DFT results

Within r²SCAN, ordered Ga$_{0.5}$Al$_{0.5}$BO$_3$ (P2/c, No. 13) is found to have a density of 4.08 g/cm³, an energy above competing phases of 214 meV/atom and a cohesive energy of 6.02 eV/atom.